DFT results

crystal, symmetry, functional, result, lab value
SrSeF6, R-3m, r2SCAN shifted to the HSE06 gap, long-wavelength index of refraction 1.72; electronic dielectric constant 2.97; refractive index at 589 nm 1.76; Δn (long-wavelength limit) 0.052; Δn(589 nm) 0.050; Abbe no. 30, -
tetragonal AgYSe2, P-42_1m, r2SCAN shifted to the HSE06 gap, long-wavelength index of refraction 2.73; electronic dielectric constant 7.44; refractive index at 589 nm 3.04; Δn (long-wavelength limit) 0.084; Δn(589 nm) 0.059; lowest photon energy with direct absorption coefficient α_dir ≥ 1 μm⁻¹ 2.36 eV, -
orthorhombic TiSrCsF6, Imma, r2SCAN+U shifted to the HSE06 gap, long-wavelength index of refraction 1.48; electronic dielectric constant 2.20; refractive index at 589 nm 1.49; Δn (long-wavelength limit) 0.025; Δn(589 nm) 0.026; Abbe no. 73, -
monoclinic Na3LiC2O6, C2/m, r2SCAN shifted to the HSE06 gap, long-wavelength index of refraction 1.55; electronic dielectric constant 2.39; refractive index at 589 nm 1.56; Δn (long-wavelength limit) 0.162; Δn(589 nm) 0.170; Abbe no. 65, -
monoclinic DyPm2Li3Te6, C2/m, r2SCAN+rVV10 shifted to the HSE06 gap, long-wavelength index of refraction 2.79; electronic dielectric constant 7.79; refractive index at 589 nm 3.23; Δn (long-wavelength limit) 0.127; Δn(589 nm) 0.252; lowest photon energy with direct absorption coefficient α_dir ≥ 1 μm⁻¹ 2.67 eV, -
BiSnS2Cl, C2/m, r2SCAN shifted to the HSE06 gap with spin–orbit coupling, long-wavelength index of refraction 3.50; electronic dielectric constant 12.3; refractive index at 589 nm 3.26; Δn (long-wavelength limit) 0.771; Δn(589 nm) 0.611; lowest photon energy with direct absorption coefficient α_dir ≥ 1 μm⁻¹ 0.97 eV, -
triclinic K2Se2O5, P1, r2SCAN shifted to the HSE06 gap, long-wavelength index of refraction 1.64; electronic dielectric constant 2.70; refractive index at 589 nm 1.67; Δn (long-wavelength limit) 0.149; Δn(589 nm) 0.165; Abbe no. 32, -
BiF3, Imm2, r2SCAN+rVV10 shifted to the HSE06 gap, long-wavelength index of refraction 1.80; electronic dielectric constant 3.24; refractive index at 589 nm 1.83; Δn (long-wavelength limit) 0.068; Δn(589 nm) 0.070; Abbe no. 43, BiF3 (phase not stated): refractive index = 1.74 (at 589 nm)
monoclinic UGaBr5, C2/c, r2SCAN+U shifted to the HSE06 gap, long-wavelength index of refraction 1.94; electronic dielectric constant 3.75; refractive index at 589 nm 2.03; Δn (long-wavelength limit) 0.133; Δn(589 nm) 0.170; lowest photon energy with direct absorption coefficient α_dir ≥ 1 μm⁻¹ 2.75 eV, -
tetragonal Rb5I4Br, I4/mmm, r2SCAN+rVV10 shifted to the HSE06 gap, long-wavelength index of refraction 1.68; electronic dielectric constant 2.82; refractive index at 589 nm 1.71; Δn (long-wavelength limit) 0.000; Δn(589 nm) 0.000; Abbe no. 29, -
monoclinic MnZnO3, C2/m, r2SCAN+U shifted to the HSE06 gap, long-wavelength index of refraction 2.41; electronic dielectric constant 5.79; refractive index at 589 nm 2.55; Δn (long-wavelength limit) 0.079; Δn(589 nm) 0.114; Abbe no. 13, -
orthorhombic ZrCaS3, Pnma, r2SCAN shifted to the HSE06 gap, long-wavelength index of refraction 2.73; electronic dielectric constant 7.46; refractive index at 589 nm 3.11; Δn (long-wavelength limit) 0.035; Δn(589 nm) 0.107; lowest photon energy with direct absorption coefficient α_dir ≥ 1 μm⁻¹ 2.22 eV, -
monoclinic TaCeO4Br, C2/m, r2SCAN shifted to the HSE06 gap, long-wavelength index of refraction 2.22; electronic dielectric constant 4.91; refractive index at 589 nm 2.62; Δn (long-wavelength limit) 0.263; Δn(589 nm) 1.007; lowest photon energy with direct absorption coefficient α_dir ≥ 1 μm⁻¹ 1.87 eV, -
rhombohedral NiFrAsO4, R-3, r2SCAN+U shifted to the HSE06 gap, long-wavelength index of refraction 1.77; electronic dielectric constant 3.13; refractive index at 589 nm 1.80; Δn (long-wavelength limit) 0.022; Δn(589 nm) 0.025; Abbe no. 41, -
AgBi2US6, R3, r2SCAN+rVV10 shifted to the HSE06 gap, long-wavelength index of refraction 2.99; electronic dielectric constant 8.92; refractive index at 589 nm 3.40; Δn (long-wavelength limit) 0.075; Δn(589 nm) 0.101; lowest photon energy with direct absorption coefficient α_dir ≥ 1 μm⁻¹ 2.47 eV, -
triclinic C17H18N2O2, P-1, r2SCAN+rVV10 shifted to the HSE06 gap, long-wavelength index of refraction 1.83; electronic dielectric constant 3.35; refractive index at 589 nm 1.91; Δn (long-wavelength limit) 0.451; Δn(589 nm) 0.581; Abbe no. 11, -